Calculated properties

With PBEsol + Kubo-Greenwood, we obtain for randomly placed Pt atoms on Cu sites in copper dialuminide (CuAl2) (I4/mcm) (2.9 per 100 lattice sites, or 9% of the Cu sites, atoms at rest, averaged over directions) a ρ_res of 5.6 μΩ-cm and a concentration-normalised residual resistivity of the defects of 2.0 μΩ cm per % of sites.